DFT results

Formula & Space group & Theory & Result \\
\hline
As5 V1 Zr3 & P6$_{3}$/mcm & r2SCAN & formation energy -0.84 eV per atom \\
Ni2 P2 Rb1 & C2/m & r2SCAN+rVV10 & density 4.50 g/cm³; energy above competing phases -49 meV/atom; cohesive energy 4.14 eV/atom; states at Fermi level 0.27 per eV per atom \\
vacancy-ordered double perovskite K$_{2}$SeBr$_{6}$ & - & PBE & density 3.45 g/cm³; energy above competing phases 8 meV/atom; cohesive energy 2.30 eV/atom \\
In1 Nb3 & P4/mmm & r2SCAN & net magnetic moment 0.00 μB per atom \\